Computed values

compound; case; method; remark; energy (enthalpy) relative to AbA BcB stacking [meV per unit cell]; interlayer spacing between the facing atomic planes [Å]
MoSSe homobilayer with atomic sequence Se-Mo-S-S-Mo-Se from the bottom, stacked midway between AbA BcB and AbA CaC; under a vertical pressure of 2 GPa, sites lettered from the bottom, anions in capitals; rev-vdW-DF2; "not checked against measurements; sensitive to the choice of valence shells"; 30.10; 2.891